Computed values

1. SnRhLu (P-62m, No. 189): r2SCAN+SOC calculated band gap E_g 0.00 eV
2. NaRbS (P4/nmm, No. 129), Na-site Pt (Pt(Na)), substitution level 1/8: r2SCAN meta-GGA net spin magnetic moment per cell 1 μB, highest spin magnetic moment among all atomic sites 0.531 μB
3. BeNaAs (P63/mmc, No. 194), neutral As vacancy (V(As)), supercell size: 54 atoms: HSE06 hybrid DFT net spin magnetic moment per cell 1 μB, highest spin magnetic moment among all atomic sites 0.036 μB
4. TiNb2C2 (C2/c): DFT (PBEsol) mean atomic volume 12.6 Å³ per atom
5. AuRh2Sc5 (Fmmm, No. 69): r2SCAN meta-GGA DOS within ~0.4 eV of E_F 0.843 states/eV per atom
6. Al2GaAg3 (Pmmn, No. 59), neutral Ag vacancy (V(Ag)) (site 1 of 2), 24-atom host supercell, chemical potentials taken from the elemental phases: DFT (PBEsol) formation energy 0.77 eV
7. La2Cs2SSe3 (P3m1, No. 156), Se-site Bi (Bi(Se)) (site 3 of 3), substitution level 1/12: DFT (PBEsol) calculated largest spacing between adjacent energy levels near the Fermi level 1.073 eV, calculated energy of the lowest unoccupied state relative to the highest occupied state 0.000 eV
8. CaY2Pd (P4/mmm), (110) surface, 10.0 Å film: r2SCAN meta-GGA work function Φ 2.95 eV
9. FeRbCs2F6 (Fm-3m, No. 225), Fe-site Mn (Mn(Fe)), substitution level 1/4: HSE06 hybrid DFT calculated energy of the lowest unoccupied state relative to the highest occupied state 3.373 eV, net spin magnetic moment per cell 19 μB, highest spin magnetic moment among all atomic sites 4.271 μB
10. Sr4SiGe3 (Pmm2, No. 25), Ge-site Ga (Ga(Ge)) (site 1 of 3), substitution level 1/12: rev-vdW-DF2 (remark: doubtful: it includes the strain energy of another functional's geometry) energy of substitution 0.25 eV
11. Cd4AsSe2I (I-42m, No. 121), Se-site Sb (Sb(Se)), substitution level 1/8: r2SCAN+D3(BJ)-ATM energy of substitution 2.23 eV
12. thortveitite-type Y2Si2O7, Y-site Sr (Sr(Y)), substitution level 1/6: PET-OMat-S (machine-learned potential) energy of substitution 3.40 eV
13. Sc6PTe3Se2 (C2/m, No. 12), Sc-site Y (Y(Sc)) (site 2 of 2), substitution level 1/18: HSE06 hybrid DFT energy of substitution -0.31 eV
14. CoZr2 (I4/mcm, No. 140): PBEsol+DMFT highest long-lived on-site d-electron moment in the paramagnetic (PM) phase 0.153 μB, largest unscreened (instantaneous) d-shell local moment 1.443 μB, QP mass enhancement 1.128
15. ZnS (P3m1, No. 156), Zn-site Ta (Ta(Zn)) (site 2 of 8), substitution level 1/24: MS0 (remark: doubtful: the moment doesn't fit the electron count, so bands are partly filled on this k-mesh) net spin magnetic moment per cell 2.875 μB, highest spin magnetic moment among all atomic sites 1.556 μB
16. GaIr3La2 (R-3m, No. 166), Ir-site Pt (Pt(Ir)), substitution level 1/12: r2SCAN+rVV10 energy of substitution -0.66 eV
17. Ba4ScNb3O12 (Im-3m), neutral Nb vacancy, 40-atom cell, from the pure elements: r2SCAN meta-GGA formation energy 6.09 eV
18. GaCl (C2/m, No. 12), two-dimensional structure, 4 layers thick: r2SCAN+D3(BJ) hole effective mass (harmonic mean over directions) 0.113 m_0
19. zinc-blende BeS, Be-site Sb (Sb(Be)), substitution level 1/16: r2SCAN meta-GGA (remark: doubtful: the moment doesn't fit the electron count, so bands are partly filled on this k-mesh) net spin magnetic moment per cell 0.775 μB, highest spin magnetic moment among all atomic sites 0.179 μB
20. CsCuAs (C2/m): SevenNet-0 (machine-learned potential) isotropic shear modulus μ (Hill approximation) 6.11 GPa, modulus of elasticity (Hill average) 16.23 GPa, ν_H 0.329, longitudinal acoustic velocity (polycrystalline average) 2.267 km s⁻¹, transverse elastic wave velocity in the polycrystal 1.145 km s⁻¹, elastic Debye temperature θ_D 120.1 K
21. PbSe2(100) slab (I4/mcm, No. 140), slab thickness = 6.4 Å: HISS+SOC calculated direct gap E_g,dir 0.647 eV
22. AuNb4SiC2(11-20) slab (P-6m2, No. 187), slab thickness = 7.9 Å: HSEsol DOS within ~0.2 eV of E_F 0.384 states/eV per atom
23. LiBaP (P-6m2), (11-20) surface, 8.7 Å film: HISS VBM depth below vacuum 3.01 eV
24. TaZr2Ge2(100) slab (P4/mbm, No. 127), slab thickness = 10.4 Å: PET-OMAD-S (machine-learned potential) surface formation energy 2.32 J m-2